crystal, space group, theory, ΘD (elastic) [K]
Ca4PCl5, C2/m, HSE06, 271.5
InAuSn, F-43m, PBEsol, 152.5